Computed values

CCSD(T)//ωB97X-D3(BJ) run on gas-phase dissociative ionization e⁻ + V(NEtMe) → V⁺ + NEtMe + 2 e⁻ (remark: not checked against measurements) finished: thermochemical threshold energy at 0 K = 9.84 eV
PBE0-D3(BJ)//ωB97X-D3(BJ) run on the gas-phase dissociative ionization e⁻ + 1,3,5-C6H3F3 → C6H2F3⁺ (SMILES Fc1[c]c(F)cc(F)c1) + H + 2 e⁻, parent molecule: 1,3,5-trifluorobenzene finished: thermochemical threshold energy at 0 K = 14.31 eV
B2GP-PLYP-D3(BJ)//ωB97X-D3(BJ) run on dissociative ionization of gaseous Rh(CO) by electron impact yielding Rh⁺ + CO + 2 e⁻ (remark: not checked against measurements; an atom's spin-orbit lowering may be too small) finished: thermochemical threshold energy at 0 K = 9.74 eV
PBE0-D3(BJ)//ωB97X-D3(BJ) run on gas-phase dissociative electron attachment e⁻ + WF5(NEt2) → WF5⁻ + NEt2 (remark: not checked against measurements) finished: thermochemical threshold energy at 0 K = 0.81 eV
r2SCAN-D4//ωB97X-D3(BJ) run on gas-phase dissociative ionization e⁻ + WPhCl5 → WPhCl4⁺ + Cl + 2 e⁻ (remark: not checked against measurements) finished: thermochemical threshold energy at 0 K = 9.68 eV
ωB97M-V//ωB97X-D3(BJ) run on gas-phase dissociative ionization e⁻ + MoCpCl2 → MoCl2⁺ + Cp + 2 e⁻ (remark: not checked against measurements) finished: thermochemical threshold energy at 0 K = 12.49 eV
r2SCAN-D4//ωB97X-D3(BJ) run on gas-phase dissociative ionization e⁻ + ZrCl3(acac) → ZrCl2(acac) + Cl⁺ + 2 e⁻, acac: acetylacetonato (remark: not checked against measurements) finished: thermochemical threshold energy at 0 K = 17.14 eV
B2GP-PLYP-D3(BJ)//ωB97X-D3(BJ) run on process GeHBr(g) + e⁻ → GeBr(g) + H⁺(g) + 2e⁻ (remark: not checked against measurements) finished: thermochemical threshold energy at 0 K = 16.26 eV
CCSD(T)//ωB97X-D3(BJ) run on gas-phase dissociative ionization e⁻ + InMe2(NH2) → InMe2 + NH2⁺ + 2 e⁻ (remark: not checked against measurements) finished: thermochemical threshold energy at 0 K = 14.44 eV
r2SCAN-D4//ωB97X-D3(BJ) run on polar dissociation of an isolated TaO2H molecule to TaO2⁺ and H⁻ by electron impact (remark: not checked against measurements) finished: thermochemical threshold energy at 0 K = 11.00 eV
PBE0-D3(BJ)//ωB97X-D3(BJ) run on gas-phase dissociative electron attachment e⁻ + RhCp(SMe2) → RhCp⁻ + Me2S (remark: not checked against measurements; a ground state's spin is unsure) finished: thermochemical threshold energy at 0 K = 0.74 eV
r2SCAN-D4//ωB97X-D3(BJ) run on gas-phase dissociative ionization e⁻ + GaCl2(OtBu) → GaCl(OtBu) + Cl⁺ + 2 e⁻ (remark: not checked against measurements) finished: thermochemical threshold energy at 0 K = 17.15 eV